Within PBEsol, KLaSe₂ (space group P6₃/mmc) is found to have an E_form of -1.79 eV atom⁻¹.
Within HSE03, Cu₃PSe₄ (space group P-43m) is found to have a VRH shear modulus G of 25.41 GPa, an E_Hill of 67.31 GPa, a single-crystal elastic constant C11 of 85.27 GPa, a single-crystal elastic constant C12 of 53.38 GPa, a single-crystal elastic constant C44 of 34.72 GPa and a ν_VRH of 0.325.